Relaxed structures from a DFT study of the aqueous cleavage of the Si-Si bond of Si(SiH3)3-SiH3 (a cluster model of silicon) by F⁻ with NH4⁺; 3 further explicit waters, its parts already together

They can include metastable forms and fragments. Learned potentials proposed many of the starting structures.

The reactants' complex (1 F, 22 H, 1 N, 3 O and 5 Si atoms, singlet), relaxed in B3LYP-D4 in a continuum of water:
32
pbc="F F F"
Si 1.779 -3.276 2.229
Si 1.189 -1.297 1.119
Si -0.974 -1.539 0.247
Si 1.187 0.474 2.658
Si 2.771 -0.876 -0.561
F -2.463 2.563 -0.87
N 0.11 2.314 -1.22
O -0.2 0.086 -2.97
O -2.854 0.738 -2.678
O -2.66 2.052 1.686
H 1.766 -4.428 1.288
H 0.82 -3.559 3.33
H 3.143 -3.162 2.811
H -1.514 -0.232 -0.194
H -1.867 -2.079 1.308
H -0.985 -2.483 -0.9
H 0.931 1.759 1.953
H 2.499 0.572 3.35
H 0.126 0.278 3.68
H 2.584 0.475 -1.15
H 2.661 -1.887 -1.646
H 4.142 -0.949 0.012
H 0.593 2.106 -0.341
H -0.927 2.489 -1.038
H 0.544 3.138 -1.649
H 0.186 1.5 -1.867
H 0.059 0.236 -3.891
H -1.178 0.245 -2.945
H -2.766 1.425 -1.956
H -3.358 0.013 -2.278
H -2.745 1.092 1.777
H -2.602 2.212 0.705

The products' complex (1 F, 22 H, 1 N, 3 O and 5 Si atoms, singlet), relaxed in B3LYP-D4 in a continuum of water:
32
pbc="F F F"
Si 1.978 -0.352 1.105
Si -0.237 -0.678 0.382
Si -0.6 -1.738 -1.684
Si -1.991 0.195 1.681
Si -2.971 -3.872 1.079
F -0.226 -2.232 1.293
N 1.824 1.575 -2.296
O 2.805 3.738 -0.734
O 0.545 3.247 0.717
O -0.197 0.992 -0.561
H 2.706 0.774 0.455
H 2.792 -1.581 0.877
H 2.017 -0.094 2.574
H 0.523 -1.422 -2.618
H -0.724 -3.222 -1.647
H -1.833 -1.211 -2.343
H -3.112 0.666 0.813
H -2.578 -0.733 2.688
H -1.523 1.399 2.43
H -2.729 -3.582 2.511
H -3.081 -2.614 0.306
H -4.257 -4.612 0.958
H 1.49 1.856 -3.223
H 2.313 2.375 -1.834
H 2.048 3.605 -0.107
H 2.47 0.786 -2.4
H 0.626 3.042 1.661
H 3.598 3.505 -0.227
H 0.239 2.399 0.291
H 1.005 1.295 -1.679
H -1.887 -4.722 0.534
H -1.032 1.213 -1.002

An intermediate (1 F, 22 H, 1 N, 3 O and 5 Si atoms, singlet), relaxed in B3LYP-D4 in a continuum of water:
32
pbc="F F F"
Si -1.773 1.06 0.461
Si -0.414 -0.42 1.679
Si 1.536 -1.176 0.608
Si -1.58 -2.09 2.848
Si -1.723 -2.367 -1.129
F 0.183 0.579 2.92
N 0.597 1.653 -2.789
O 2.16 2.29 -0.543
O 0.26 -1.047 -3.5
O 1.448 2.917 2.039
H -3.204 0.864 0.816
H -1.621 0.87 -1.003
H -1.409 2.467 0.787
H 2.74 -0.613 1.281
H 1.575 -0.78 -0.819
H 1.616 -2.658 0.688
H -1.004 -3.432 2.579
H -1.489 -1.841 4.316
H -3.018 -2.1 2.476
H -3.119 -1.813 -0.864
H -1.086 -1.7 0.122
H -1.944 -3.716 -0.451
H 2.234 3.133 2.563
H 1.082 2.107 -3.57
H 0.502 0.626 -2.991
H 1.134 1.822 -1.905
H 1.893 2.484 0.389
H 2.956 1.742 -0.469
H -0.339 -1.526 -2.857
H -0.339 2.064 -2.701
H 1.053 2.143 2.483
H 1.094 -1.543 -3.465
